First-principles data

With PET-OMat-S (machine-learned potential), we obtain for PdMg2Sr (Cmcm, #63) an E_form of -0.47 eV atom⁻¹. Calculations on C18H10Cl2O2S2 (P21/c, #14) with rVV10 yield an E_form of -0.20 eV atom⁻¹. With hybrid DFT (HSE06), we obtain for ZrCdN2 (P3m1, #156) an E_form of -0.80 eV atom⁻¹. With DFT (PBEsol), we obtain for CrMoIr2 (P2/m) an E_form of -0.26 eV atom⁻¹. Calculations on L12 Pd3V with AM05 yield an E_form of -0.24 eV atom⁻¹. Calculations on Zn2Sr3P4 (C2/m, #12) with DFT (PBEsol) yield an E_form of -0.88 eV atom⁻¹. With MACE-MPA-0 (machine-learned potential), we obtain for VWB4 (Pmma) an E_form of -0.43 eV atom⁻¹. Calculations on SrSiTaVO8 (P3, #143) with hybrid DFT (HSE06) (remark: doubtful: it includes the strain energy of another functional's geometry) yield an E_form of -2.78 eV atom⁻¹.